1. DyCuIn in P-62m: phonons alone in r2SCAN, at 300 K mean free path of electrons at 300 K in r2SCAN 8.0 nm
2. LaSiAs2P(100) slab in P21: r2SCAN surface energy 0.6 J/m2
3. rubidium niobate in P4mm, temperature: 300: Boltzmann equation in r2SCAN mean lattice thermal conductivity in r2SCAN at 300 K 4.9 W/(m K), lattice thermal conductivity in its worst direction at 300 K by the Boltzmann equation in r2SCAN 2.72 W/(m K), ratio of the best direction's lattice thermal conductivity to the worst's at 300 K by the Boltzmann equation in r2SCAN 2.21, mean width of the phonons, as a share of their frequency, at 300 K by the Boltzmann equation in r2SCAN 3.35 %, share of the lattice thermal conductivity that is tunnelling between modes at 300 K by the Boltzmann equation in r2SCAN 6.14 %
4. Rh3LaB in Pm-3m: LDA density 10.34 g/cm³, energy above competing phases -34 meV/atom, states at Fermi level 0.79 per eV per atom
5. GaNiTa in P63/mmc: r2SCAN volume 14 Å³/atom
6. ZnSi2O5 in Cccm: r2SCAN theoretical band gap 4.8 eV
7. VLi4O4F in Cc: r2SCAN volume 11 Å³/atom
8. V2Ti3O11 in C2/c: Meep, on r2SCAN+U with the gap of HSE06 wire-grid extinction ratio at 248 nm 45.1 dB, wire-grid transmittance at 248 nm 38 %
9. InHg in Pm-3m, wavelength: 633, thickness: 10: PBEsol mean absorption of a small sphere in water from 400 to 700 nm 6.7 μm² per μm³, mean absorption of a small sphere in water from 700 to 1350 nm 2.0 μm² per μm³, mean ε2 of the transitions between bands from 800 to 2500 nm 14.2
10. Mn8RbAs4Te2 in I4/mmm: r2SCAN density 5.05 g/cm³, energy above competing phases 63 meV/atom, cohesive energy 3.35 eV/atom, states at Fermi level 0.32 per eV per atom
11. IrTe4 in P2/m: vdW-DF-cx density 8.49 g/cm³, states at Fermi level 0.336 per eV per atom
12. As3Cl7 in P-1: the Bethe-Salpeter equation (on r2SCAN's bands) binding energy of the lowest singlet exciton by the Bethe-Salpeter equation 1.759 eV, separation of the lowest singlet from the first that isn't dark 429 meV, height of the lowest singlet exciton above the lowest triplet 1407.6 meV
13. PdNiO3 in C2/m: r2SCAN+U shear modulus 61 GPa, Young's modulus 155 GPa
14. scandium(III) sulfide in Fddd: HSE06 theoretical band gap 2.0 eV [experiment: band gap = 2.8 eV]
15. Ga3GeCN3 in Pmn21, temperature: 300: r2SCAN lattice thermal conductivity in its best direction at 300 K by the Boltzmann equation in r2SCAN 131.29 W/(m K), mean lattice thermal conductivity with one isotope of each element at 300 K by the Boltzmann equation in r2SCAN 147.86 W/(m K), share of the heat-carrying phonons' scattering that is by four-phonon collisions at 300 K by the Boltzmann equation in r2SCAN 3.4 %, free path beyond which half of the heat is carried at 300 K by the Boltzmann equation in r2SCAN 450.2 nm, lattice thermal conductivity along a at 300 K by the Boltzmann equation in r2SCAN 125.54 W/(m K), lattice thermal conductivity along b at 300 K by the Boltzmann equation in r2SCAN 119.70 W/(m K)
16. Lu2ZrN3 in I4/mmm, (110) surface: r2SCAN surface energy 1.4 J/m2
17. strontium cyanamide in Pnnm: r2SCAN+rVV10 lowest optical vibration at Γ 38 cm⁻¹, highest vibration at Γ, with the longitudinal shift 2174 cm⁻¹
18. MgGa5N6 in P31m: r2SCAN spin polarisation of the current, negative for the minority spin 0.00 %, lowest plasma frequency of any direction 2.10 eV, highest plasma frequency of any direction 2.26 eV, resistivity times mean free path 25.6 10⁻¹⁶ Ω m², resistivity times mean free path, along the best axis 23.7 10⁻¹⁶ Ω m², resistivity times mean free path, along the worst axis 30.1 10⁻¹⁶ Ω m²
19. PtRuZrHfSb2(110) slab in Pmm2: r2SCAN (remark: may be polar) surface energy 1.9 J/m2
20. Al3Cu in Cmcm: r2SCAN formation energy -0.1 eV/atom
21. Cu10Hf7 in Cmce: r2SCAN shear modulus 59 GPa, Young's modulus 157 GPa
22. NiFe3(110) slab in P4/mmm: r2SCAN surface energy 2.6 J/m2
23. CoNiB2 in Amm2: r2SCAN bulk modulus 281 GPa
24. B1 sodium fluoride: r2SCAN harmonic heat capacity per volume at 298 K by r2SCAN 3.06 MJ/(m³·K)
25. ClF in I4mm, (112) surface: r2SCAN+rVV10 (remark: perhaps lowered by a distortion) surface energy 0.1 J/m2
26. ZnAlPSe in R3m, (11-20) surface: r2SCAN surface energy 0.7 J/m2
27. Cu2BeSiSe4 in I-4: r2SCAN density 5.07 g/cm³, energy above competing phases 3 meV/atom, cohesive energy 3.81 eV/atom
28. CuY8P5S3(0001) slab in P63/mmc: r2SCAN surface energy 1.3 J/m2
29. AgMg2B2 in R-3m: r2SCAN+rVV10 shear modulus 64 GPa, Young's modulus 158 GPa
30. Ge5Se6 in C2/m: r2SCAN magnetic moment 0.0 μB/atom
31. Rb2Cu2TiTe4 in P42/mcm: MPB, on r2SCAN+rVV10 with the gap of HSE06 least pitch of two waveguides at 1310 nm 1179 nm
32. KMo6S8 in R-3: r2SCAN largest atomic moment 0.12 μB, size of the spin polarisation at Fermi level 40 %